| Formula | Symmetry | Method | Result |
|---|---|---|---|
| Ca3Cm2Sb3O14 | No. 2 | r²SCAN | Sb–O nearest-neighbor distance 1.95 Å; minimum Cm–O interatomic distance 2.14 Å; Ca–O nearest-neighbor distance 2.26 Å |
| SnGaY2 | No. 11 | r²SCAN | Ga–Sn nearest-neighbor distance 2.77 Å; Y–Ga nearest-neighbor distance 3.04 Å |